FeBeSi (I4mm, #107), (110) surface, nonmagnetic calculation by r2SCAN meta-GGA → specific surface energy 2.22 J/m^2
Ca3Si4 (P6_3/m, #176), (0001) surface by r2SCAN meta-GGA → specific surface energy 0.87 J/m^2
Cu3MnGa2Se6 (Fdd2, #43), (111) surface by r2SCAN meta-GGA → specific surface energy 0.48 J/m^2
KTlBiF6 (Pc, #7), (010) surface by r2SCAN meta-GGA → specific surface energy 0.37 J/m^2
Ni3Pd2Cu (P4/mmm, #123), (001) surface by r2SCAN meta-GGA → specific surface energy 1.77 J/m^2
TaReB4 (P-6m2, #187), (21-30) surface by r2SCAN meta-GGA → specific surface energy 3.23 J/m^2
Remeika phase Ca3Rh4Sn13, (110) surface by r2SCAN meta-GGA → specific surface energy 0.82 J/m^2
ZnZrN2 (R-3m), (10-14) surface by r2SCAN meta-GGA → specific surface energy 1.10 J/m^2
Mn4Zn3Ga (Im-3m, #229), (321) surface by r2SCAN meta-GGA → specific surface energy 1.49 J/m^2
NbV3Cr4Al4 (P-3m1, #164), (01-14) surface by r2SCAN meta-GGA → specific surface energy 2.13 J/m^2
RbNaHfTeO6 (F-43m), (211) surface by r2SCAN+rVV10 → specific surface energy 1.57 J/m^2
Li6Tc3N6HF2 (P6_3/mmc, #194), (0001) surface, another termination by r2SCAN meta-GGA (remark: may be polar) → specific surface energy 2.69 J/m^2